At the r2SCAN level, TlWSbO₆ in Ima2 shows an E_form of -1.83 eV atom⁻¹. At the r2SCAN level, LaNi₄In in Cmmm shows a density ρ of 8.55 g/cm³, a decomposition energy (negative if stable) of 25 meV per atom, an atomization energy per atom of 4.42 eV atom⁻¹ and an electronic DOS g(E_F) of 0.50 per eV per atom. According to HSE06, Zn2PoO3Cl2 in P21/m has a calculated VBM–CBM gap of 4.18 eV. According to r2SCAN, Lu₂Rh₃Cd in P3̄m1 has a cell volume per atom of 17.6 Å³ per atom. According to LDA, CaAu₂Ge₂ in P4/nmm has an E_form of -0.51 eV atom⁻¹. According to r2SCAN, thiogallate-type CdAl₂S₄ has an α_V K_T (r2SCAN, 300 K) of 0.85 MPa/K and a thermoelastic relaxation strength at 300 K (r2SCAN) of 3.22 parts per thousand. At the r2SCAN level, LaCoSi₃ in I4mm shows a minimum over directions of the r2SCAN phonon-limited resistivity ρ at 300 K of 25.96 μΩ·cm, a r2SCAN electrical resistivity anisotropy ratio (max/min) of 1.21, a ρ_ph(77 K) from Ziman's formula with r2SCAN of 2.77 μΩ·cm, a temperature coefficient of the phonon-limited resistivity at 300 K in r2SCAN of 0.398 % per K, a r2SCAN Drude scattering time τ at 300 K of 12.0 fs and a plasma energy ħω_p (r2SCAN) of 3.85 eV. According to r2SCAN, NiAuSn2 in P-3m1 has a magnetic moment per atom of 0.00 μB per atom.